K$_{2}$NaPaTe$_{4}$ in P2/m by r²SCAN+rVV10 -> band centre from the valence band top (filled shells, Te 5s) -9.84 eV, electrons per atom (filled shells, Te 5p) 4.7, band centre from the valence band top (filled shells, Te 5p) -1.39 eV